Simulation summary

Formula; Symmetry; Method; Result
ZnSiF6; R-3; HSE06 hybrid DFT; "strongest IR peak position in HSE06 705 cm⁻¹; HSE06 integrated intensity of the strongest infrared band 1395 km/mol per formula unit; ΣI_IR/V (all modes, HSE06) 30.62 km/mol per Å³; relative contribution of the most intense peak to the total infrared intensity at the HSE06 level 49 %; maximum phonon frequency ω_max at Γ (HSE06, no NAC) 717 cm⁻¹"
CrHfSi; Pnma; r2SCAN meta-GGA; "energy width of the hyperbolic regime 0.00 eV; chroma in the L*a*b* color space 0.0; perceptual lightness L* 75.3; CIELAB a* 0.00; b* 0.0; lowest of the three principal plasma energies 1.32 eV"
Sn3Ba2O8; C2/m; r2SCAN meta-GGA; "density 5.98 g/cc; decomposition energy ΔEd (compound minus competing phases) 46 meV/atom; cohesive energy 5.09 eV atom⁻¹"
MgPb2O3; Pnma; strained cells' levels (r2SCAN, without spin-orbit coupling); hole deformation potential 0.9 eV